Simulation summary

DFT-PBEsol predicts that Heusler FeCo2Ge (Fm-3m) (remark: without LO-TO splitting) has a highest Γ-point phonon frequency of 253 1/cm. DFT-PBEsol predicts that Al$_3$Ga$_2$N$_3$P$_2$ (R3m) (at 5 GPa) (remark: without LO-TO splitting) has a highest Γ-point phonon frequency of 716 1/cm. DFT-PBEsol predicts that AgAlS$_2$ (P3m1) (-3% biaxial strain in the (0001) plane) (remark: without LO-TO splitting) has a highest Γ-point phonon frequency of 474 1/cm. MACE-MPA-0 (machine-learned potential) predicts that IrMo (P4/mmm) (remark: without LO-TO splitting) has a highest Γ-point phonon frequency of 125 1/cm.